First-principles data

With DFT (LDA), we obtain for a 5-layer stack of BN in Ab Bc Cb Bc Ca stacking (sites lettered from the bottom, anions in capitals) (remark: not checked against measurements) an Ev vs. top-surface vacuum level of -5.835 eV and an EC − E_vac,top of -1.881 eV.
With optB86b-vdW, we obtain for a stack of MoS2, WS2 and WS2 (bottom to top) in AbA BaB CbC stacking (sites lettered from the bottom, anions in capitals, strained to a common lattice) (remark: not checked against measurements) an Ev vs. top-surface vacuum level of -5.383 eV and an EC − E_vac,top of -4.286 eV.
With r2SCAN+rVV10, we obtain for WS₂ (4 ML, layer sequence AbA BcB CbC AcA) (sites lettered from the bottom, anions in capitals) (remark: not checked against measurements) an E_VBM(Γ) − E_vac (top side) of -5.309 eV, a layer-resolved VBM weight (layer 1, numbered bottom to top) of 10 %, a layer-resolved VBM weight (layer 2, numbered bottom to top) of 40 %, a layer-resolved VBM weight (layer 3, numbered bottom to top) of 40 %, a layer-resolved VBM weight (layer 4, numbered bottom to top) of 10 % and an E_CBM(0.53 Γ→K) − E_vac (top side) of -4.011 eV.
Calculations on a 5-layer stack of WSe2 in AbA BcB AbA BcB CaC stacking (sites lettered from the bottom, anions in capitals) with HSE06 on r2SCAN+rVV10 geometries (remark: not checked against measurements) yield an E_VBM(Γ) − E_vac (top side) of -5.299 eV, a layer-resolved VBM weight (layer 1, numbered bottom to top) of 4 %, a layer-resolved VBM weight (layer 2, numbered bottom to top) of 22 %, a layer-resolved VBM weight (layer 3, numbered bottom to top) of 33 %, a layer-resolved VBM weight (layer 4, numbered bottom to top) of 31 % and a layer-resolved VBM weight (layer 5, numbered bottom to top) of 9 %.